According to DFT (r2SCAN), the (110) surface of Pt5Cu (P4/mmm) (3.9 Å film) has an electron work function of 5.66 eV.
At the DFT (LDA) level, the (110) facet of MgRuIrGe (F-43m, cubic) (8.5 Å film) shows an electron work function of 4.47 eV.
According to hybrid DFT (HSE06), a film, in (10-10) orientation, of Ag5Al (about 9 Å thick ({11-20} on the underlying hexagonal axes), with Li for the outermost Ag) has an electron work function of 2.93 eV.
According to DFT (LDA), a film, in (110) orientation, of CuAl5 (about 9 Å thick ({111} on the underlying cubic axes), with Mg for the outermost Al) has an electron work function of 4.10 eV.
According to hybrid DFT (HSE06), the (110) facet of ZrPd4Zn5 (P4/mmm, tetragonal) (4.3 Å film) has an electron work function of 4.41 eV.
At the DFT (LDA) level, the (111) facet of cubic potassium hexabromoiridate (17.6 Å film) shows an electron work function of 6.00 eV.
At the hybrid DFT (HSE06) level, the (11-20) surface of Co4ZnGa3 (R-3m) (6.0 Å film) (remark: doubtful: the cells may be in different spin or electronic states, so their differences needn't come from the stated change) shows an electron work function of 4.30 eV.
At the hybrid DFT (HSE06) level, the (110) surface of Ti3Ir (Fm-3m) (11.0 Å film) shows an electron work function of 4.30 eV.
At the r2SCAN+D3(BJ) level, the (100) surface of Ca6Zn5Sn (Immm) (7.7 Å film) shows an electron work function of 3.21 eV.
According to hybrid DFT (HSE06), the (100) facet of MgCu5 (C2/m, monoclinic) (11.6 Å film) has an electron work function of 4.15 eV.
According to TM, the (110) surface of In5AlAs3Sb3 (Amm2) (8.2 Å film) has an electron work function of 4.12 eV.
At the DFT (r2SCAN) level, a (100) film of Hf2In5 (about 10 Å thick, with Mg for the outermost In) shows an electron work function of 3.67 eV.
According to rev-vdW-DF2, the (100) facet of IrRh2Zn (I-4m2, tetragonal) (5.7 Å film) has an electron work function of 5.29 eV.
At the DFT-PBEsol level, a film, in (100) orientation, of SrInN (about 10 Å thick (on the ordered crystal's own axes), with Li for the outermost In) shows an electron work function of 2.43 eV.
According to OFR2, the (110) surface of Ti3GaC (C2/m) (11.8 Å film) has an electron work function of 3.05 eV.
At the hybrid DFT (HSE06) level, the (11-20) surface of SrCoGe2 (R-3m) (4.0 Å film) (remark: doubtful) shows an electron work function of 3.41 eV.